Calculated properties

Formula	Symmetry	System	Functional	Remark	Surface energy [J/m²]
AgAlS2	Pna21	(010) surface, 15.7 Å film	DFT (PBEsol)	-	0.49
HfFeP	Pnma	(100) face, 12.4 Å film	r2SCAN meta-GGA	-	2.53
BaNiSb	P213	(001) face, 6.8 Å film	r2SCAN meta-GGA	-	0.62
MgRuCoGe	F-43m	(110) face, 10.4 Å film	HSE06 hybrid DFT	doubtful: it includes the strain energy of another functional's geometry	1.86
AgZnGaTe3	Cm	(010) face, 8.7 Å film	HSE06 hybrid DFT	-	0.21
Ba3LaAg4	P4/mmm	(110) face, 5.6 Å film	optB88-vdW	doubtful: it includes the strain energy of another functional's geometry	0.73
Ba2BiI	R-3m	(11-20) face, 12.6 Å film	HISS	doubtful: it includes the strain energy of another functional's geometry	0.49
GaAl2BN4	I-4	(100) face, 10.6 Å film	r2SCAN meta-GGA	doubtful: a missing or small moment may come from starting with too little spin, or none	5.02
NbMo	Fd-3m	(311) face, 7.7 Å film	HISS	doubtful: it includes the strain energy of another functional's geometry	3.31
RbLi2F3	Immm	(100) face, 5.8 Å film	SevenNet-l3i5 (machine-learned potential)	-	0.38
Ag5Se	P-62m	(10-10) face, 8.7 Å film	DFT-LDA	doubtful: it includes the strain energy of another functional's geometry	0.96
Co3PtNi3	P63/m	(0001) surface, 8.2 Å film	DFT (PBEsol)	-	2.26
CsKNa2Te2	P-3m1	(10-10) face, 9.3 Å film	AM05	doubtful: it includes the strain energy of another functional's geometry	0.45
SrRuGa	P4/nmm	(101) face, 11.3 Å film	r2SCAN meta-GGA	-	1.08
NiSn3	P63/m	(0001) face, 4.0 Å film	HSE06 hybrid DFT	doubtful: it includes the strain energy of another functional's geometry	0.61
HfNb5C4	C2/m	(100) face, 6.6 Å film	SevenNet-0 (machine-learned potential)	-	2.00
Mg3PtPd	Cmcm	(001) surface, 9.1 Å film	rev-vdW-DF2	doubtful: it includes the strain energy of another functional's geometry	1.16
Ti4C3Bi	R-3m	(11-20) face, 6.3 Å film	DFT (PBEsol)	-	2.45
Ni5O8	C2/m	(100) surface, 13.5 Å film	HSE06 hybrid DFT	not the ground state	0.62
SrAgIn2Sn	I4mm	(100) face, 4.6 Å film	PET-OMat-S (machine-learned potential)	-	0.55
In3AlP4	R-3m	(11-20) surface, 9.5 Å film	PET-OMAD-S (machine-learned potential)	-	0.74
VW2Si6	I4/mmm	(110) surface, 9.0 Å film	optB88-vdW	doubtful: it includes the strain energy of another functional's geometry	2.32
RuPdGeSi	Pmn21	(010) surface, 11.3 Å film	r2SCAN meta-GGA	-	2.09
Eu2RuH6	Fm-3m	(110) face, 10.4 Å film	SevenNet-0 (machine-learned potential)	-	0.38
CaCu2Al	R3m	(11-20) surface, 10.4 Å film	HSE06 hybrid DFT	doubtful: it includes the strain energy of another functional's geometry	1.07
EuC2	I4/mmm	(100) face, 7.6 Å film	HISS	doubtful: it includes the strain energy of another functional's geometry	0.86
TaMnPt2	I4/mmm	(100) face, 7.7 Å film	HSE06 hybrid DFT	doubtful: it includes the strain energy of another functional's geometry	2.18
Zr2NiCu	P21/m	(001) surface, 17.8 Å film	vdW-DF3-opt1	doubtful: it includes the strain energy of another functional's geometry	2.19
MoNi3	P63/mmc	(10-10) face, 8.7 Å film	HSE06 hybrid DFT	doubtful: it includes the strain energy of another functional's geometry	2.44
Ti6C3N2	C2/m	(110) face, 8.7 Å film	PET-OMat-S (machine-learned potential)	-	2.44
Pt8Al	I4/mmm	(100) face, 8.3 Å film	DFT-LDA	doubtful: it includes the strain energy of another functional's geometry	2.89
MoPt3Pd3	P63/m	(0001) face, 4.5 Å film	EAM (force field)	-	1.85